| Formula | Case | Method | Remark | ΔΔE_TS (covered − clean, each vs. gas phase) [eV] |
|---|---|---|---|---|
| reaction Si2Cl6* → 2 SiCl3* on Si-terminated CoSi2(111) precovered with 1.3 iPr-amd per nm² | 1.49 nm² cell, iPr-amd: N,N'-diisopropylacetamidinate | RPBE//rev-vdW-DF2 | only an estimate, as no saddle converged; the clean surface's cell may differ in width; the clean surface's value is doubtful; it binds differently on the clean surface | 1.28 |